Computed values

| Crystal | Symmetry | Method | Result |
|---|---|---|---|
| orthorhombic Lu2Ta3ReRu8OsSn5 | Pmm2, orthorhombic | r2SCAN | ρ_calc 13.45 g/cm³; energy relative to the most stable decomposition products 101 meV/atom; E_coh 6.11 eV atom⁻¹; DOS(EF) 0.17 per eV per atom |
| monoclinic MnInO(AsO4) | C2/c, monoclinic | r2SCAN | ρ_calc 5.02 g/cm³; energy relative to the most stable decomposition products 58 meV/atom; E_coh 4.52 eV atom⁻¹ |
| orthorhombic Zn3WO6 | Pbca, orthorhombic | r2SCAN | ρ_calc 6.98 g/cm³; energy relative to the most stable decomposition products 46 meV/atom; E_coh 4.84 eV atom⁻¹ |
| cubic K2LiRhH6 | Fm-3m, cubic | r2SCAN | ρ_calc 2.70 g/cm³; energy relative to the most stable decomposition products 70 meV/atom; E_coh 2.68 eV atom⁻¹ |
| Mn3Ni | I4/mmm | r2SCAN | ρ_calc 7.19 g/cm³; energy relative to the most stable decomposition products 22 meV/atom; E_coh 3.71 eV atom⁻¹; DOS(EF) 0.59 per eV per atom |
| orthorhombic SrCuFeO3 | Cmce, orthorhombic | r²SCAN+U | ρ_calc 4.69 g/cm³ |
| orthorhombic WCu3As4 | Cmc21, orthorhombic | r²SCAN+rVV10 | ρ_calc 8.96 g/cm³; energy relative to the most stable decomposition products 128 meV/atom; E_coh 4.04 eV atom⁻¹; DOS(EF) 0.42 per eV per atom |
| Ca4N2ClF | R-3m | r2SCAN | ρ_calc 2.95 g/cm³; energy relative to the most stable decomposition products 6 meV/atom; E_coh 4.55 eV atom⁻¹ |